DFT results

Triethylaluminium adsorbed on a full inhibitor layer of (dimethylamino)trimethylsilane (bound by SiMe3(NMe2) + H* → SiC3H9* + C2H7N; 0.7 per nm²) on amorphous SiO₂ with a methylated surface, used as a model of SiOCH, having 2.8 Si-CH₃ and 1.4 OH per square nanometer (1.45 nm² supercell) was studied in r2SCAN+rVV10 (remark: not checked against measurements; one patch of a glass that a learned potential made; the slab may have a lower form), where its non-dissociative adsorption energy (negative if bound) equals -0.82 eV.